First-principles data

At the r2SCAN level, the complex formed by a substitutional Cd impurity at the Ga site and a substitutional Si impurity at the Ga site (CdGa–SiGa) in wurtzite GaN (charge 0, C1 symmetry, local vibrational mode: the 6th highest of 10 found about its light atoms, mostly of atoms other than the defect's Si, in a phonon gap) (remark: the defect has a further local mode, which wasn't calculated) shows a fraction of the mode's kinetic energy on one N atom 1.79 Å from the defect Si atom of 0.18, a mode kinetic energy fraction on the top contributor of 4 nearby N atoms of 0.16, a fraction of the mode's kinetic energy on an N atom 1.78 Å from the defect's Si (larger fraction of 2 such atoms) of 0.12, a mode kinetic energy fraction on the 2nd-largest contributor of 4 nearby N atoms of 0.09, a fraction of the mode's kinetic energy on an N atom 1.78 Å from the defect's Si (smaller fraction of 2 such atoms) of 0.08 and a squared amplitude of the normalized mass-weighted eigenvector on a nearby N atom (3rd largest value among 4 such atoms) of 0.08.